{"formula": "tetragonal K2CdSiSe4", "sg": "I-4, #82", "case": "+1.5% strain applied along the [110] axis", "xc": "DFT (PBE)", "elastic strain energy [meV per atom]": -0.143, "longitudinal stress in uniaxial tension (+) or compression (−) [GPa]": -0.065}